Simulation summary

When an O atom (neighbours Ga at 1.83 Å (which has 4 O), Ga at 1.87 Å (3 O), In at 2.34 Å (5 O); 2.72 Å from the defect) at an O vacancy (charge +1; the missing O was bonded to 2 Ga and 1 Zn; nearest metals Ga at 1.8 Å, Zn at 2.1 Å, Ga at 2.7 Å, Zn at 3.1 Å and Zn at 3.6 Å) in InGaZnO4 (amorphous, low density, 5.24 g/cm³) is calculated with HSE06 on r2SCAN geometries (remark: not checked against measurements; a learned potential made the glass; this form is never the stable one in HSE06), the isotropic ¹⁷O hyperfine constant a_iso is -67.1 MHz, the principal value of A(¹⁷O) with the smallest magnitude is -58.0 MHz, the intermediate-magnitude ¹⁷O A-tensor principal component is -58.6 MHz and the principal ¹⁷O HFCC (largest in magnitude) is -84.8 MHz.